formula & case & theory & remark & result \\
\hline
gaseous IrCl3Br⁻ & triplet, anion of: bromotrichloroiridium & B2GP-PLYP-D3(BJ)//ωB97X-D3(BJ) & the singlet is spin-contaminated, so the true gap is probably about twice this & singlet–triplet electronic energy gap (ES − ET) 0.29 eV \\
amorphous TiO2 with 4.1 OH per nm² & reaction O-[C6H11]* + HfCl4 → O-HfCl3* + [C6H11]Cl at a full inhibitor layer of 3-hexyne (bound by hexyne + H* → C6H11*; 2.7 per nm²), 1.46 nm² cell, gas at 10 Pa & transition-state theory on HSE06-D3(BJ)//r²SCAN+rVV10 & not checked against measurements; an unconfirmed saddle; one patch of a glass that a learned potential made; with estimated vibrations & log10 k_fwd (k_fwd in s⁻¹, adsorbed reactant) at 250 °C -8.1 \\